Simulation summary

Fr2CdSn (Cmcm) was studied in DFT (r2SCAN), where its formation energy from the elements equals -0.25 eV per atom.
copper trifluoride (P6322) was studied in DFT (r2SCAN), where its formation energy from the elements equals -1.64 eV per atom.
C12H9BrCl2N2O4 (P-1) was studied in r2SCAN+rVV10, where its formation energy from the elements equals -0.26 eV per atom.
ZnPd2Mo (P4/mmm) was studied in DFT (r2SCAN), where its formation energy from the elements equals -0.26 eV per atom.
Ta6MnRu5 (Immm) was studied in DFT (r2SCAN), where its formation energy from the elements equals -0.32 eV per atom.
Within DFT (r2SCAN), PuCu2YO2S2 (P4mm) is found to have a formation energy from the elements of -2.13 eV per atom.
In5Np2Cl12 (C2/m) was studied in r2SCAN+U, where its formation energy from the elements equals -1.59 eV per atom.
Within DFT (r2SCAN), AuAg14Te (Amm2) is found to have a formation energy from the elements of 0.03 eV per atom.
Within DFT (r2SCAN), AlCuPt (Fdd2) is found to have a formation energy from the elements of -0.67 eV per atom.
Ag4Cu3F10 (Immm) was studied in r2SCAN+U, where its formation energy from the elements equals -1.51 eV per atom.
Y2SiTe (R3m) was studied in r2SCAN+rVV10, where its formation energy from the elements equals -1.23 eV per atom.
Within DFT (r2SCAN), VNi8 (I4/mmm) is found to have a formation energy from the elements of -0.09 eV per atom.